[GGA-PBEsol] MnFePtPd (space group Cmmm, no. 65), biaxially strained by -1% in the (001) plane: N(E) within ~0.2 eV of EF = 0.989 states/eV per atom, electron spin polarization in an energy window around EF = -36.58 %, largest local magnetic moment (spin contribution) = 3.449 Bohr magnetons, E_strained − E_unstrained = 3.461 meV atom⁻¹, average in-plane stress (σxx + σyy)/2 (tensile > 0) = -3.808 GPa
[GGA-PBEsol] Sn4GeS3Te2 (space group Cm, no. 8), [010] axis strained uniaxially by +1.5%: lattice constant a = 7.178 Å, length of lattice vector b = 4.221 Å, c lattice constant = 17.14 Å, mass density = 5.811 g/cm3, average nearest-neighbor distance = 2.849 Å, shortest Te nearest-neighbour distance = 2.877 Å